- MnTiVSe4 [P1], Hf substituting for Ti, 1 in 4: r2SCAN ΔE_sub -0.51 eV
- Cu1 Ir1 Rh1 Si1 [F4̄3m, cubic], substitutional Mn on the Cu site, substitution level 1/8: HSE06 ΔE_sub -0.80 eV
- L12 VRh₃, substitutional Mn on the vanadium site, substitution level 1/8: r2SCAN ΔE_sub 0.60 eV
- Ga2 Ru1 V5 [P4̄m2, tetragonal], substitutional Nb on the vanadium site (site 1 of 2), substitution level 1/20: PBEsol ΔE_sub 0.36 eV
- Sb4 Te3 [R3̄m, rhombohedral], substitutional Ag on the Sb site (3-fold site), substitution level 1/16: PBEsol ΔE_sub 0.89 eV
- O9 Pb2 Sr1 Ti3 [Pm, monoclinic], substitutional Sn on the Ti site (site 2 of 3), substitution level 1/6: r2SCAN ΔE_sub 5.02 eV
- Au1 Sb1 Tl1 [Pna2₁, orthorhombic], substitutional Pb on the Tl site (site 2 of 2), substitution level 1/8: optB88-vdW (remark: doubtful: it includes the strain energy of another functional's geometry) ΔE_sub 0.23 eV
- ordered Ga₀.₂₅Al₀.₇₅BN₂ [Cm, monoclinic], substitutional P on the N site (site 3 of 8), substitution level 1/16: PBEsol (remark: doubtful: the cell isn't fully relaxed) ΔE_sub 7.11 eV
- ordered AgAlS₀.₅Te₁.₅ [C2, monoclinic], substitutional As on the S site, substitution level 1/4: r2SCAN ΔE_sub 1.93 eV
- B1 Ga1 N1 P1, substitutional In on the Ga site in a sheet, substitution level 1/8: LDA (remark: doubtful: it includes the strain energy of another functional's geometry) ΔE_sub 0.98 eV
- Al8 Si1 [I4/mmm, tetragonal], substitutional Cd on the Al site (next to 10 Al and 2 Si), substitution level 1/64: r2SCAN ΔE_sub 0.82 eV
- Mg1 Sc2 Zr1 [P4/mmm, tetragonal], substitutional Hf on the Zr site, substitution level 1/8: r2SCAN ΔE_sub 0.07 eV
- TiNi3Ge2 [P63/mmc], Sn substituting for Ge, 1 in 12: LDA (remark: doubtful: it includes the strain energy of another functional's geometry) ΔE_sub 0.73 eV
- Al1 Ca1 Ga1 S4 [C2/c, monoclinic], substitutional Sn on the Ga site, substitution level 1/6: r2SCAN+rVV10 (remark: doubtful: it includes the strain energy of another functional's geometry) ΔE_sub 1.67 eV
- Ag1 Au4 Ga3 La2 [C222, orthorhombic], substitutional Si on the Ga site (4-fold site), substitution level 1/9: HSE06 (remark: doubtful: it includes the strain energy of another functional's geometry) ΔE_sub 0.10 eV
- C1 V2 [P3̄m1, trigonal], substitutional Y on the vanadium site, substitution level 1/18: PET-OMAD-S (machine-learned potential) ΔE_sub 2.66 eV
- La1 Ru2 Si2 Y1 [P4mm, tetragonal], substitutional Ti on the Y site, substitution level 1/4: r2SCAN (remark: doubtful: it includes the strain energy of another functional's geometry) ΔE_sub 0.93 eV
- 1T-tin diselenide, substitutional Bi on the Se site, substitution level 1/18: rev-vdW-DF2 ΔE_sub 1.31 eV
- PbB₄O₇ (lead tetraborate) [Pmn2₁, orthorhombic], substitutional Ga on the Pb site, substitution level 1/4: PET-OMat-S (machine-learned potential) ΔE_sub 1.45 eV
- Bi1 Mg2 Pd1 [P4/mmm, tetragonal], substitutional Ag on the Mg site, substitution level 1/16: PBEsol ΔE_sub 0.67 eV
- TaCoNiSi3 [R3m], As substituting for Si (next to 3 Co and 1 Ni), 1 in 12: optPBE-vdW (remark: doubtful: it includes the strain energy of another functional's geometry) ΔE_sub 0.74 eV
- Mo1 Ru1 Ta1 V1 [P4mm, tetragonal], substitutional Re on the Mo site, substitution level 1/8: rev-vdW-DF2 (remark: doubtful: it includes the strain energy of another functional's geometry) ΔE_sub -0.38 eV
- Ti3WSi8 [C222], In substituting for Si (next to 9 Si, 4 Ti and 1 W), 1 in 16: HSE06 (remark: doubtful: it includes the strain energy of another functional's geometry) ΔE_sub 1.78 eV
- Ge6 Os7 Sc4 [Im3̄m, cubic], substitutional Ta on the Sc site, substitution level 1/8: PBEsol ΔE_sub 0.90 eV